| formula | system | theory | remark | result |
|---|---|---|---|---|
| amorphous Ge34As33Se33 | - | r2SCAN with HSE06's shift | a learned potential made the glass; this method failed a lab check: Tauc gap, between like materials | calculated Tauc gap 0.830 eV |
| non-crystalline B2O3–SrO (46 mol% B2O3, 54 mol% SrO) | - | r2SCAN+rVV10 | a learned potential made the glass | dens. 3.360 g/cm^3; E-modulus 49.274 GPa; mean coordination of the cations 4.792; average bond length d_avg 2.104 Å; formation energy E_f -2.877 eV/atom |
| non-crystalline Si15Sb9Te76 (at.%) | - | r2SCAN+rVV10 | a learned potential made the glass | dens. 5.123 g/cm^3; E-modulus 17.397 GPa; mean number of nearest neighbours 2.497; average bond length d_avg 2.701 Å; formation energy E_f 0.045 eV/atom |
| non-crystalline Ge38Sb25Se37 (at.%) | - | r2SCAN+rVV10 | a learned potential made the glass; this method failed its lab check; its conductivities tend to be low | thermal conductivity at 100 K from Allen-Feldman theory 0.164 W/mK; thermal conductivity at 150 K from Allen-Feldman theory 0.174 W/mK; thermal conductivity at 200 K from Allen-Feldman theory 0.178 W/mK; thermal conductivity at 250 K from Allen-Feldman theory 0.180 W/mK; thermal conductivity at 400 K from Allen-Feldman theory 0.182 W/mK; thermal conductivity at 500 K from Allen-Feldman theory 0.183 W/mK |
| non-crystalline Ge31Si35Se34 (at.%) | - | r2SCAN+rVV10 | a learned potential made the glass | constant-volume specific heat (harmonic approximation, 500 K) 0.404 J g⁻¹ K⁻¹; constant-volume specific heat (harmonic approximation, 600 K) 0.409 J g⁻¹ K⁻¹ |
| non-crystalline C85Si15 (2.808 g/cc) | - | r2SCAN+rVV10 | a learned potential made the glass | constant-volume specific heat (harmonic approximation, 100 K) 0.122 J g⁻¹ K⁻¹; constant-volume specific heat (harmonic approximation, 150 K) 0.269 J g⁻¹ K⁻¹; constant-volume specific heat (harmonic approximation, 200 K) 0.429 J g⁻¹ K⁻¹; constant-volume specific heat (harmonic approximation, 250 K) 0.585 J g⁻¹ K⁻¹; constant-volume specific heat (harmonic approximation, 300 K) 0.729 J g⁻¹ K⁻¹; constant-volume specific heat (harmonic approximation, 400 K) 0.969 J g⁻¹ K⁻¹ |
| non-crystalline Ge32As13Se55 (at.%) | - | r2SCAN+rVV10 | a learned potential made the glass; this method failed its lab check; its conductivities tend to be low | thermal conductivity at 600 K from Allen-Feldman theory 0.164 W/mK |
| non-crystalline Si50Te50 | - | r2SCAN+rVV10 | a learned potential made the glass; this method failed its lab check; its conductivities tend to be low | thermal conductivity at 600 K from Allen-Feldman theory 0.149 W/mK |
| non-crystalline Ga2O3–SnO2 (63.9 mol% Ga2O3, 36.1 mol% SnO2) | - | r2SCAN+rVV10 | a learned potential made the glass | constant-volume specific heat (harmonic approximation, 500 K) 0.542 J g⁻¹ K⁻¹; constant-volume specific heat (harmonic approximation, 600 K) 0.561 J g⁻¹ K⁻¹ |
| a-Fe70Ta5B18P7 (at.%) | - | r²SCAN | a learned potential made the glass; this method failed its lab check | vibrational thermal conductivity at 300 K 0.76 W/mK |
| non-crystalline O71.43Nb28.57 | Cl-on-O substitution, mean of the individual site values | r²SCAN | the same calculation in HSE06 failed its lab check; a learned potential made the glass | charge-state transition level (+1/0) referenced to the VBM 2.94 eV; charge-state transition level (0/-1) referenced to the VBM 3.08 eV; charge-state transition level (+1/-1) referenced to the VBM 3.01 eV |
| amorphous As25Se70S5 | - | r2SCAN+rVV10 | a learned potential made the glass; this method failed its lab check; its conductivities tend to be low | thermal conductivity at 100 K from Allen-Feldman theory 0.127 W/mK; thermal conductivity at 150 K from Allen-Feldman theory 0.134 W/mK; thermal conductivity at 200 K from Allen-Feldman theory 0.137 W/mK; thermal conductivity at 250 K from Allen-Feldman theory 0.138 W/mK; thermal conductivity at 400 K from Allen-Feldman theory 0.140 W/mK; thermal conductivity at 500 K from Allen-Feldman theory 0.140 W/mK |
| non-crystalline Ta2O5–SiO2 (58.7 mol% Ta2O5, 41.3 mol% SiO2) | - | r²SCAN | a learned potential made the glass | static dielectric constant 11.828 |
| amorphous Al45Si28Sr27 oxide | - | r2SCAN+rVV10 | a learned potential made the glass; this method failed its lab check; its conductivities tend to be low | thermal conductivity at 100 K from Allen-Feldman theory 0.417 W/mK; thermal conductivity at 150 K from Allen-Feldman theory 0.570 W/mK; thermal conductivity at 200 K from Allen-Feldman theory 0.676 W/mK; thermal conductivity at 250 K from Allen-Feldman theory 0.752 W/mK; thermal conductivity at 400 K from Allen-Feldman theory 0.880 W/mK; thermal conductivity at 500 K from Allen-Feldman theory 0.923 W/mK |
| non-crystalline Si0.87Al0.13O1.11N0.55 | - | r²SCAN | a learned potential made the glass | energy of formation -2.219 eV/atom |
| a-Co69Mo7P24 (at.%) | - | r²SCAN | a learned potential made the glass | constant-volume specific heat (harmonic approximation, 100 K) 0.222 J g⁻¹ K⁻¹; constant-volume specific heat (harmonic approximation, 150 K) 0.309 J g⁻¹ K⁻¹; constant-volume specific heat (harmonic approximation, 200 K) 0.359 J g⁻¹ K⁻¹; constant-volume specific heat (harmonic approximation, 250 K) 0.388 J g⁻¹ K⁻¹; constant-volume specific heat (harmonic approximation, 300 K) 0.406 J g⁻¹ K⁻¹; constant-volume specific heat (harmonic approximation, 400 K) 0.426 J g⁻¹ K⁻¹ |
| non-crystalline HfO2–ZrO2–TiO2 (74 mol% HfO2, 21 mol% ZrO2, 5 mol% TiO2) | - | r²SCAN | a learned potential made the glass | static dielectric constant 20.451 |
| non-crystalline TiO2–La2O3 (95.8 mol% TiO2, 4.2 mol% La2O3) | - | r2SCAN+rVV10 | a learned potential made the glass | average La Born effective charge Z* 4.59 e; average O Born effective charge Z* -2.67 e; average Ti Born effective charge Z* 5.29 e |
| amorphous B46H29C15N10 at 1.851 g/cm³ | - | r2SCAN+rVV10 | a learned potential made the glass | electronic dielectric constant εel 5.81; static dielectric constant 7.82 |
| non-crystalline O60Sr20Ti20 | Ge-on-Ti substitution, mean of the individual site values | HSE06 | this method missed its lab check; a learned potential made the glass; only 2 of 6 sites gave a value | ε_vert(-1→0) − E_VBM 2.84 eV; vertical transition level (-1 → 0), depth below the conduction band minimum 1.98 eV |
| non-crystalline Al42.86O42.86N14.29 | H-on-O substitution, mean of the individual site values | HSE06 | this method failed its lab check in oxides; a learned potential made the glass | charge-state transition level (+1/0) referenced to the VBM 4.01 eV; charge-state transition level (+1/0) under the CBM 0.56 eV; charge-state transition level (0/-1) referenced to the VBM 3.28 eV; charge-state transition level (0/-1) under the CBM 1.29 eV; charge-state transition level (+1/-1) referenced to the VBM 3.64 eV; charge-state transition level (+1/-1) under the CBM 0.93 eV |
| amorphous Sn44In39Ga17 oxide | - | r2SCAN+rVV10 | a learned potential made the glass | 300 K min. thermal conductivity (Cahill-Pohl) 0.94 W/mK; Cahill-Pohl minimum thermal conductivity at high temperature 1.1 W/mK; longitudinal sound velocity 5.13 km/s; transverse acoustic velocity 2.65 km/s |
| non-crystalline GeO2–B2O3–SiO2 (45.8 mol% GeO2, 20.5 mol% B2O3, 33.7 mol% SiO2) | - | r2SCAN+rVV10 | a learned potential made the glass | dens. 2.684 g/cm^3; E-modulus 36.760 GPa; mean coordination of the cations 3.667; average bond length d_avg 1.604 Å; formation energy E_f -2.318 eV/atom |
| amorphous Ag19Se81 | - | r2SCAN+rVV10 | a learned potential made the glass; this method failed its lab check; its conductivities tend to be low | thermal conductivity at 600 K from Allen-Feldman theory 0.177 W/mK |